formula  space group  system  method  result
GaSBr  Pmmn  sheet, 2 layers  DFT (LDA)  E_vac − E_VBM 6.59 eV
Au  -  (111)-oriented film, ≈12 Å thick, Au → Pt substitution at the outermost Au sites  DFT-PBEsol  density of states N(E) averaged over approximately EF ± 0.2 eV 0.502 states/eV per atom